When an extra Au atom in fluorosilicate glass (SiOF) with 7% F (charge +3, mean over cells' lowest sites) is calculated with r2SCAN meta-GGA (remark: the glass is a bond-switching model; charge or spin leaves the guest in some cells; an electronic state is unsure), the Bader effective charge of Au, positive for electron loss is 1.20 e and the total magnetization is 0.0 Bohr magnetons.

We ran r2SCAN meta-GGA on Au migration by the vacancy mechanism in TiSi (Pnma) (on Si's site, paired with a vacancy of Si, axes b < c < a) and found that its net Bader charge of the Au atom in the transition state is -1.89 e, its magnetic moment of Au at the transition state is 0 Bohr magnetons, its relaxation volume at the saddle point is 13.6 Å³, its d_min(Au-Si) at the TS is 2.40 angstrom and its d_min(Au-Ti) at the TS is 2.61 angstrom.

We ran r2SCAN meta-GGA on Au replacing Mg (Au_Mg) in B1 MgO (charge +3, atom: Au with 6 O at 2.02 Å, part of the defect) and found that its QTAIM atomic charge of Au in the ground state is 1.50 e.

We ran r2SCAN meta-GGA on an additional atom of gold in CHf (Fm-3m) (having taken the site of one C, which it pushed off) and found that its QTAIM atomic charge q(Au) is -1.04 e, its atomic magnetic moment of gold is 0 Bohr magnetons, its relaxation volume is 28.7 Å³, its nearest Au–Hf separation is 2.56 angstrom and its nearest Au–C separation is 2.60 angstrom.

We ran r2SCAN meta-GGA on Au migration by the vacancy mechanism in IrSi (Pnma) (on Si's site, paired with a vacancy of Si, axes b < a < c) and found that its Bader charge on Au in the most stable configuration is -0.27 e, its m_Au, lowest-energy state is 0 Bohr magnetons, its relaxation volume Ω_rel of the lowest-energy state is 3.1 Å³, its nearest gold-silicon separation in the lowest-energy state is 2.59 angstrom and its nearest gold-iridium separation in the lowest-energy state is 2.63 angstrom.

When Au interstitial in a-Ta39Al14N47 (relaxed from the largest voids, mean over sites) is calculated with r2SCAN meta-GGA (remark: a learned potential made the glass), the atoms-in-molecules (AIM) charge on Au in its relaxed site is -0.96 e, the V_Bader(Au) at the energy minimum is 22.2 Å³, the magnetic moment of Au at rest is 0 Bohr magnetons and the nearest-neighbour distance from Au at its equilibrium position is 2.38 angstrom.